Calculations on fluorine hopping between interstitial positions in AlTa2C (space group #194) (highest saddle point for diffusion in the (001) plane, F coordinated by 2 Al and 1 Ta) with r²SCAN yield a shortest F-Al distance of 1.91 Å, a shortest F-Ta distance of 2.20 Å, a distance of F from the nearest ideal Al site of 1.66 Å and a length of F's hop of 2.00 Å.